First-principles data

Calculations on C2 Ge2 Si1 Sn3 [P3m1, #156] with DFT-LDA (remark: doubtful: it includes the strain energy of another functional's geometry) yield an energy of mixing from Sn3SiGe4 and Sn3SiC4 in the P3m1 structure of 70.56 meV/atom.